lone Co adatom on the Pt-alloyed Ta(110) surface, with Pt in 25% of top-layer sites by GGA-PBEsol (remark: not checked against measurements; may be too low, as the atom has already sunk at this saddle; the added element's arrangement is assumed) => exchange diffusion barrier with a surface atom 0.657 eV
lone Co adatom on the Pt-alloyed Al(111) surface, with Pt in 25% of top-layer sites by r2SCAN+rVV10 (remark: not checked against measurements; a lower site may have been missed; the adatom is metastable, as it's lower once it enters or rearranges the surface; it may sink or react before it hops; functionals disagree on its spin; the added element's arrangement is assumed) => exchange diffusion barrier with a surface atom 0.038 eV